monoclinic Y4CO3 (space group P2/c) by DFT-r2SCAN → elongation of the equilibrium crystal shape 1.12, flatness of the Wulff polyhedron 1, area-averaged γ of the equilibrium crystal shape (ECS) 1.21 J/m2, formation energy of a 5-nanometer particle -2.421 eV per atom, sphericity Ψ of the equilibrium particle shape 0.92
Ca2LaAg3 (space group Cmmm), (010) surface by DFT-r2SCAN (remark: on (010), N next to Ca, H to Ag, Ca and La) → r2SCAN energy of NH3 fragments coadsorbed on neighboring sites -1.58 eV